arsenic-doped WSe₂ with a dopant concentration of 10^19.7 cm⁻³, annealed at 425 °C after growth at 1100 °C, an anion share of 0.15 and a hydrogen partial pressure of 10^−3.5 bar by HSE06 defect energies with mass action (remark: in holes, at the solubility limit) -> log10 doping limit (cm⁻³) 19.06
TaON [R-3m] by r2SCAN+D4 -> formation energy per atom -1.8 eV/atom
CdZnSe2 [P-4m2] by r2SCAN+rVV10 -> formation energy per atom -0.5 eV/atom
chalcopyrite MgSnAs₂ [No. 122] by the study of doping limits (r2SCAN+rVV10, against HSE06's band edges) -> n-type doping limit below the CBM -0.23 eV, p-type pinning energy relative to the VBM 0.35 eV, lower of the n-type and p-type doping limits -0.23 eV
perovskite SrSnO₃ [No. 62], (100) facet by r2SCAN -> γ_surf 1.4 J m⁻²
Cl|Si1Ge3Si1|H at +1% strain with 24.5×10¹² holes per cm² by Quantum ESPRESSO (PBE, charged gate) -> electric-field-induced band gap shift -36 meV
tetragonal F1 K1 O1 Pb1 [No. 129] by r2SCAN+rVV10 -> formation energy per atom -2.0 eV/atom
Sn in Al23Ga25N48 at −1% strain by VASP (PBEsol, Makov-Payne) -> depth of the (+/−) charge transition level -0.247 eV, effective electron correlation energy U 0.579 eV
monoclinic Ga2 O6 U1 [No. 8] by r2SCAN+rVV10 -> mass density 7.26 g/cm³, cohesive energy Ec 5.77 eV/atom
trigonal Cu2 P2 Tl1 Y1 [No. 164] by r2SCAN, for its lowest face -> γs 0.24 J m⁻², WF 3.69 eV
orthorhombic O1 Ra1 S1 Zn1 [No. 63] by r2SCAN -> mass density 6.80 g/cm³, signed distance to the hull of all other phases (positive above) -18 meV/atom, cohesive energy Ec 4.15 eV/atom
tetragonal Gd1 Ge2 Ni2 [No. 139] by r2SCAN -> magnetic moment 0.0 Bohr magnetons per atom
cubic Ba1 Pt4 Rb1 [No. 216] by PBE -> formation energy per atom -0.5 eV/atom
orthorhombic Hf1 Pd1 [No. 51] by r2SCAN+rVV10 -> magnetic moment 0.0 Bohr magnetons per atom
niobium-doped WS₂ containing 10 mol% MoS₂, with a dopant concentration of 10^20.5 cm⁻³, after growth in 10^−2 bar of hydrogen at 800 °C and anion share 1 followed by annealing at 500 °C by our DFT code (r2SCAN) (remark: hydrogen from H2 or its compound with the anion, whichever gives it the lower chemical potential) -> log₁₀ of the valence-band hole concentration in cm⁻³ 20.50, thermal ionisation energy of the acceptor 0.109 eV, chemical-potential supersaturation 0.0265 eV
tetragonal Cd1 Hg2 Mg1 S4 [No. 115] by r2SCAN+rVV10 -> mass density 5.61 g/cm³, signed distance to the hull of all other phases (positive above) 39 meV/atom, cohesive energy Ec 2.82 eV/atom
cubic Bi1 Ir1 Lu1 [No. 216], (110) facet by r2SCAN+rVV10 -> E_vac − EF 4.0 eV
MgPd2In2Sn [R3m] by LDA -> formation energy per atom -0.5 eV/atom
L12 VRh₃ by r2SCAN+rVV10 -> mass density 11.21 g/cm³, signed distance to the hull of all other phases (positive above) 10 meV/atom, cohesive energy Ec 6.02 eV/atom, DOS at EF 0.52 per eV per atom
HoRh3C [Pm-3m], (100) surface by RPBE -> RPBE activation energy for N₂* dissociation 2.57 eV, RPBE energy barrier for dissociative chemisorption of N₂(g) 1.70 eV, final-state energy EFS for N₂ dissociation (adjacent fragments, RPBE) 0.79 eV, N₂ dissociation TS energy (RPBE) 1.70 eV, adsorption energy of intact N₂ (RPBE) -0.87 eV
half-Heusler ZrIrAs [No. 216] by HSE06 -> calculated E_gap 1.1 eV
trigonal Ge1 I1 Sc1 Y1 [No. 156] by r2SCAN (remark: the magnetic order is undecided) -> magnetic moment 0.0 Bohr magnetons per atom
Mo2BC [Cmcm], compare: mixture by BEEF-vdW against the same mixture -> reaction energy for formation from competing phases with the BEEF-vdW functional 50 meV/atom
orthorhombic Ge2 N3 Na1 [No. 44] by r2SCAN -> mean atomic volume 12 Å³ per atom